Simulation summary

With r²SCAN on HSE06 geometries, we obtain for a substitutional Pd impurity at the Ti site in rutile titania (charge -2, spin 1, about D2h symmetry, nucleus: Ti with 6 O at 1.86 to 2.00 Å, 3.57 Å from the atom with the most spin, mean of 4 alike) (remark: hardly checked against measurements for such a metal; the orbital term is left out, and may be large; in a test radical the isotropic part was over 25% off the all-electron value) an axial ⁴⁷Ti hyperfine coupling b (A∥ = a + 2b) of 0.37 MHz.
With DD-PBE0 on HSE06 geometries, we obtain for the Ti–Zr complex (Ti$_{Hf}$–Zr$_{Hf}$) in baddeleyite-type hafnium dioxide (charge -2, spin 1, about C1 symmetry, nucleus: Ti with 7 O at 2.14 to 2.34 Å, part of the defect and with the most spin) (remark: transition-metal guests' couplings missed their lab check; the orbital term is left out, and may be large) an axial ⁴⁷Ti hyperfine coupling b (A∥ = a + 2b) of -3.04 MHz.